Simulation summary

Cr4 Mg1 Mn1 Se8 in F-43m, neutral magnesium interstitial (Mg<sub>i</sub>), 28-atom host supercell
functional: DFT-PBEsol
remark: doubtful: the moment doesn't fit the electron count, so bands are partly filled on this k-mesh
total magnetization of the cell: 33.58 μB
highest spin moment of any atom: 3.767 μB